Computed values

When a PrVO3(111) slab (P2_1/c) (outermost layer 4 O, subsurface O) is calculated with r2SCAN+U (remark: 4f moments left out), the sphere-integrated magnetisation of the outermost vanadium atoms is 1.40 Bohr magnetons.